Within HSE06, an Al atom (bonded to 4 O at 1.73 to 1.82 Å; 3.0 Å from the defect's centre; 5.4 Å into the amorphous Al2O3 from the interface) at In on Al's site (charge 0; 5.1 Å into the amorphous Al2O3 from the interface) in a stack of amorphous Al2O3 on amorphous InGaZnO4 (remark: one small model of the interface) is found to have an intrinsic-atomic-orbital (IAO) charge of Al (ground state) of 1.35 e.